{"formula": "Sc3Zr5N8", "sg": "R-3m", "case": "neutral Zr vacancy (site 2 of 3), 32-atom cell", "xc": "HSEsol", "average DOS within approximately ±0.4 eV of the Fermi level [states/eV per atom]": 0.180}
{"formula": "(11-20)-oriented 4H hexagonal Ag surface", "case": "4.3 Å thick film", "xc": "r2SCAN", "remark": "doubtful", "average DOS within approximately ±0.2 eV of the Fermi level [states/eV per atom]": 0.447}
{"formula": "orthorhombic Cu2Rb2STe", "sg": "Amm2", "case": "neutral vacancy on the Rb sublattice (V_Rb) (next to 4 Cu, 4 S and 1 Te), 36 atoms/cell", "xc": "RS-DDH", "net spin magnetization integrated over the cell [μ_B]": 1}
{"formula": "Ti2NbWCu2", "sg": "P4mm", "xc": "PBEsol", "K_0 [GPa]": 173}
{"formula": "monoclinic HfPt2Se3Te3", "sg": "Cm", "case": "atomically thin sheet, 1 ML", "xc": "optB88-vdW", "calculated smallest valence-to-conduction band gap at the same k-point [eV]": 0.556}
{"formula": "Al3Pt2", "case": "slab cut parallel to the (11-20) plane, ≈8 Å thick, Al → Cu substitution at the outermost Al sites", "xc": "r2SCAN", "average DOS within approximately ±0.2 eV of the Fermi level [states/eV per atom]": 0.405}
{"formula": "(010)-oriented orthorhombic Co6TaTi5 surface", "sg": "Cmmm", "case": "12.5 Å thick film", "xc": "r2SCAN", "remark": "doubtful", "specific surface energy [J m⁻²]": 2.31}
{"formula": "tetragonal GeRu2SiZr", "sg": "I4mm", "xc": "r2SCAN", "crystallographic density D_x [g/cm3]": 8.164, "average nearest-neighbor distance ⟨d_NN⟩ [angstrom]": 2.487, "lattice constant a [angstrom]": 4.114, "unit-cell parameter c [angstrom]": 9.472, "avg. distance from Si to its 5 NNs [angstrom]": 2.336, "avg. distance from Ge to its 5 NNs [angstrom]": 2.411}
{"formula": "cubic MgNiRhZr", "sg": "F-43m", "case": "neutral Rh on the Zr site (Rh_Zr), 32-atom simulation cell, with respect to the elemental phases", "xc": "PET-OMat-S (machine-learned potential)", "formation energy [eV]": 1.44}
{"formula": "triclinic AsGa2Sb", "sg": "P1", "case": "Ge substitutional on Ga (Ge_Ga) (site 8 of 8), sublattice concentration 1/16", "xc": "PBEsol", "remark": "doubtful", "energy of substitution [eV]": 0.95}
{"formula": "cubic C3Sc4", "sg": "I-43d", "case": "Cu substitutional on Sc (Cu_Sc), sublattice concentration 1/16", "xc": "HSE06", "calculated max. energy gap near E_F [eV]": 0.785, "calculated HOMO-LUMO gap [eV]": 0.000}
{"formula": "BiTaO4", "sg": "P-1", "case": "Pt substituting for Bi (site 2 of 2), 1 in 4", "xc": "MACE-MPA-0 (machine-learned potential)", "energy of substitution [eV]": 3.58}
{"formula": "tetragonal Ag2Pd5Te", "sg": "I4mm", "case": "neutral Ag on the Pd site (Ag_Pd) (12-fold site), 32 atoms/cell", "xc": "HSE06", "average DOS within approximately ±0.4 eV of the Fermi level [states/eV per atom]": 0.292}
{"formula": "orthorhombic Co4RhRu3", "sg": "Pmm2", "xc": "BEEF-vdW", "net magnetic moment μ [μB/atom]": 0.73}
{"formula": "triclinic As4BGa3", "sg": "P1", "case": "Si substitutional on B (Si_B), sublattice concentration 1/4", "xc": "r2SCAN", "energy of substitution [eV]": -0.17}
{"formula": "(010)-oriented monoclinic Au2CoPdSn4 surface", "sg": "C2/m", "case": "6.2 Å thick film", "xc": "HSE06", "average DOS within approximately ±0.2 eV of the Fermi level [states/eV per atom]": 0.344}
{"formula": "(110)-oriented tetragonal AuZr8 surface", "sg": "I4/mmm", "case": "13.5 Å thick film", "xc": "HISS", "remark": "doubtful: it includes the strain energy of another functional's geometry", "specific surface energy [J m⁻²]": 1.84}
{"formula": "tetragonal Co2Ge2Lu", "sg": "I4/mmm", "case": "Ta substitutional on Lu (Ta_Lu), sublattice concentration 1/5", "xc": "r2SCAN", "energy of substitution [eV]": 2.75}
{"formula": "(010)-oriented orthorhombic GaNiV4 surface", "sg": "Cmmm", "case": "12.4 Å thick film", "xc": "r2SCAN", "specific surface energy [J m⁻²]": 3.51}
{"formula": "(100)-oriented tetragonal CrLi2NaO4 surface", "sg": "I-42m", "case": "7.5 Å thick film", "xc": "HSE06", "largest atomic spin magnetic moment [μ_B]": 0.901}
{"formula": "HfZrC", "sg": "P3m1", "xc": "PBEsol", "calculated band gap E_g [eV]": 0.00}
{"formula": "(110)-oriented tetragonal AgAu2Zn surface", "sg": "P4/mmm", "case": "10.4 Å thick film", "xc": "HSE06", "remark": "doubtful: it includes the strain energy of another functional's geometry", "specific surface energy [J m⁻²]": 0.87}
{"formula": "rhombohedral CoGaSe8V3", "sg": "R3m", "case": "As substitutional on Se (As_Se) (next to 1 Ga and 3 V), sublattice concentration 1/16", "xc": "r2SCAN", "net spin magnetization integrated over the cell [μ_B]": 9.004, "largest atomic spin magnetic moment [μ_B]": 1.349}
{"formula": "orthorhombic CuMgO4Pd", "sg": "Imma", "case": "neutral vacancy on the Pd sublattice (V_Pd), 28 atoms/cell", "xc": "r2SCAN", "net spin magnetization integrated over the cell [μ_B]": 8, "largest atomic spin magnetic moment [μ_B]": 1.000}
{"formula": "InAlCl6", "case": "Se substituting for Cl in a sheet, 1 in 24", "xc": "TM", "remark": "doubtful", "E_vac − E_VBM [eV]": 7.33}
{"formula": "Sr5Se4Te", "sg": "I4/m", "case": "(100) surface, 19.9 Å film", "xc": "HSE06", "E_vac − E_VBM [eV]": 4.95}
{"formula": "monoclinic CaO5V2", "sg": "P2_1/m", "case": "Ba substitutional on Ca (Ba_Ca), sublattice concentration 1/4", "xc": "LC-ωPBE", "calculated HOMO-LUMO gap [eV]": 9.263, "net spin magnetization integrated over the cell [μ_B]": 0.000, "largest atomic spin magnetic moment [μ_B]": 0.762}
{"formula": "(001)-oriented tetragonal CaLaSe2 surface", "sg": "I4_1/amd", "case": "17.8 Å thick film", "xc": "HSE06", "remark": "doubtful: it includes the strain energy of another functional's geometry", "specific surface energy [J m⁻²]": 0.44}
{"formula": "cubic B6Y", "sg": "Pm-3m", "case": "Sn substitutional on Y (Sn_Y), sublattice concentration 1/8", "xc": "LDA", "average DOS within approximately ±0.4 eV of the Fermi level [states/eV per atom]": 0.128}
{"formula": "monoclinic Al2Ga5Sb7", "sg": "Cm", "case": "In substitutional on Ga (In_Ga) (site 5 of 5), sublattice concentration 1/15", "xc": "r2SCAN", "remark": "doubtful: it includes the strain energy of another functional's geometry", "energy of substitution [eV]": 0.06}
{"formula": "H6AlO4I", "sg": "C2/c", "case": "Si substituting for Al, 1 in 4", "xc": "PBEsol", "calculated max. energy gap near E_F [eV]": 4.021, "calculated HOMO-LUMO gap [eV]": 0.000}
{"formula": "hexagonal BaLiSb", "sg": "P6_3/mmc", "case": "Zn substitutional on Li (Zn_Li), sublattice concentration 1/8", "xc": "HSE06", "calculated HOMO-LUMO gap [eV]": 0.000}